Computed values

r2SCAN run on FeCr3N8 in P-6m2 finished: E_f = -0.15 eV atom⁻¹
r²SCAN+U run on W2Ca2O7 in I41/a, No. 88 finished: E_f = -2.67 eV atom⁻¹